β-Ga2O3 (space group C2/m), Ni on Ga's site, octahedral Ga site, charge +1, no free-carrier scattering, 1e20 defects/cm³, averaged over directions
functional: HSE06 (partly with r2SCAN force constants) + T-matrix and Boltzmann transport
remark: the same calculation in r2SCAN missed its lab check on dopants that give free carriers; the defect's scattering is probably a little low; the change in the bonds probably reaches beyond the atoms calculated; probably a little high, from the phonon mesh
drop in κ_lat at T = 300 K: 5.7 %
excess thermal resistivity at 300 K: 3.7 m K/kW

zinc-blende boron nitride, interstitial Fe (Fe_i), 1 × 10²⁰ cm⁻³ defects in the +1 charge state, 1 unpaired electron each, excluding scattering by free carriers
functional: HSE06 (partly with r2SCAN force constants) + T-matrix and Boltzmann transport
remark: the same calculation in r2SCAN missed its lab check on dopants that give free carriers; the defect's scattering is probably a little low; leaves out scattering by the defect's spin or reorientation; from a small supercell, whose images affect the defect strongly; rough, as a distortion around the defect is nearly unstable
drop in κ_lat at T = 300 K: 78 %
excess thermal resistivity at 300 K: 3.9 m K/kW

indium gallium zinc oxide (space group R3m), Gd substituting for In (Gd_In), ordered structural model, uncharged defects at 1 × 10²⁶ m⁻³, orientation-averaged
functional: HSE06 (partly with r2SCAN force constants) + T-matrix and Boltzmann transport
remark: the same calculation in r2SCAN missed its lab check; the real, disordered material conducts heat much less well; probably a little high, from the phonon mesh
drop in κ_lat at T = 300 K: 9.5 %
excess thermal resistivity at 300 K: 4.3 m K/kW

wurtzite aluminum nitride (space group P6_3mc), interstitial Mg (Mg_i), charge state 0, defect concentration 1×10²⁰ cm⁻³, orientational average
functional: PBEsol (partly with r2SCAN force constants) + T-matrix and Boltzmann transport
remark: the same calculation in r2SCAN missed its lab check
drop in κ_lat at T = 300 K: 67 %
excess thermal resistivity at 300 K: 6.5 m K/kW

bixbyite indium(III) oxide, Ru substituting for In (Ru_In), In(S6) site, +2 charge state, 3 unpaired electrons, without free-carrier scattering, defect density 1×10^20 cm^-3
functional: r2SCAN + T-matrix and Boltzmann transport
remark: this method missed its lab check on dopants that give free carriers; the defect's scattering is probably a little low; leaves out scattering by the defect's spin or reorientation; the change in the bonds probably reaches beyond the atoms calculated
drop in κ_lat at T = 300 K: 7.7 %
excess thermal resistivity at 300 K: 6.3 m K/kW

zinc-blende gallium arsenide (space group F-43m), Ir substituting for Ga (Ir_Ga), charge q = 0, n_def = 1×10²⁰ cm⁻³
functional: PBEsol (partly with r2SCAN force constants) + T-matrix and Boltzmann transport
remark: the same calculation in r2SCAN missed its lab check; rough, as its electronic state depends on the k-points; the force constants are rough; sensitive to a small gap between the defect's levels
drop in κ_lat at T = 300 K: 62 %
excess thermal resistivity at 300 K: 46 m K/kW

B1 magnesium oxide, interstitial P (P_i), defect charge -1, concentration 1e20 cm⁻³, carrier-phonon scattering not included
functional: r2SCAN + T-matrix and Boltzmann transport
remark: this method missed its lab check on dopants that give free carriers; the defect's scattering is probably a little low
drop in κ_lat at T = 300 K: 42 %
excess thermal resistivity at 300 K: 14 m K/kW

rutile tin dioxide (space group P4_2/mnm), interstitial Li (Li_i), direction-averaged, q = +1, n_def = 1e20 cm⁻³, carrier-phonon scattering not included
functional: PBEsol (partly with r2SCAN force constants) + T-matrix and Boltzmann transport
remark: the same calculation in r2SCAN missed its lab check on dopants that give free carriers; the defect's scattering is probably a little low
drop in κ_lat at T = 300 K: 14 %
excess thermal resistivity at 300 K: 4.4 m K/kW

wurtzite GaN (space group P63mc), interstitial As, charge +3, no free-carrier scattering, 1e20 defects/cm³, averaged over directions
functional: r2SCAN + T-matrix and Boltzmann transport
remark: this method missed its lab check on dopants that give free carriers; the defect's scattering is probably a little low
drop in κ_lat at T = 300 K: 72 %
excess thermal resistivity at 300 K: 11 m K/kW

4H-silicon carbide, Ba substituting for C (Ba_C), 4H phase, 1×10²⁰ defects/cm³ on C h sites, +2 charge state, spin moment 2 μB each, excluding scattering by free carriers, isotropic average
functional: PBEsol (partly with r2SCAN force constants) + T-matrix and Boltzmann transport
remark: the same calculation in r2SCAN missed its lab check on dopants that give free carriers; the defect's scattering is probably a little low; leaves out scattering by the defect's spin or reorientation; from a small supercell, whose images affect the defect strongly; sensitive to a small gap between the defect's levels
drop in κ_lat at T = 300 K: 74 %
excess thermal resistivity at 300 K: 6.6 m K/kW

zinc-blende GaSb (space group F-43m), Mn on Ga's site, charge -1, 5 unpaired electrons, no free-carrier scattering, 1e20 defects/cm³
functional: PBEsol (partly with r2SCAN force constants) + T-matrix and Boltzmann transport
remark: the same calculation in r2SCAN missed its lab check on dopants that give free carriers; the defect's scattering is probably a little low; leaves out scattering by the defect's spin or reorientation; the host's gap nearly or wholly closes in this functional
drop in κ_lat at T = 300 K: 43 %
excess thermal resistivity at 300 K: 25 m K/kW

zinc-blende ZnSe, Al substituting for Zn (Al_Zn), defect charge +1, concentration 1e20 cm⁻³, carrier-phonon scattering not included
functional: r2SCAN + T-matrix and Boltzmann transport
remark: this method missed its lab check on dopants that give free carriers; the defect's scattering is probably a little low
drop in κ_lat at T = 300 K: 12 %
excess thermal resistivity at 300 K: 7.9 m K/kW

wurtzite zinc oxide, interstitial C (C_i), 1×10²⁰ defects per cm³ in the +1 charge state, 1 unpaired spin each, without phonon-carrier scattering, isotropic average
functional: PBEsol (partly with r2SCAN force constants) + T-matrix and Boltzmann transport
remark: the same calculation in r2SCAN missed its lab check on dopants that give free carriers; the defect's scattering is probably a little low; leaves out scattering by the defect's spin or reorientation; from a small supercell, whose images affect the defect strongly; rough, as an atom is too loosely held to be harmonic
drop in κ_lat at T = 300 K: 36 %
excess thermal resistivity at 300 K: 12 m K/kW

wurtzite InN (space group P63mc), Ti on In's site, charge +1, no free-carrier scattering, 1e20 defects/cm³, averaged over directions
functional: r2SCAN + T-matrix and Boltzmann transport
remark: this method missed its lab check on dopants that give free carriers; the defect's scattering is probably a little low
drop in κ_lat at T = 300 K: 42 %
excess thermal resistivity at 300 K: 6.3 m K/kW

cubic boron arsenide, Na substituting for B (Na_B), 1E20 defects/cm3 of charge -2, Na shifted off its lattice site (interstitial-like, adjacent vacancy), phonon scattering by carriers not included
functional: r2SCAN + T-matrix and Boltzmann transport
remark: this method missed its lab check on dopants that give free carriers
drop in κ_lat at T = 300 K: 93 %
excess thermal resistivity at 300 K: 9.7 m K/kW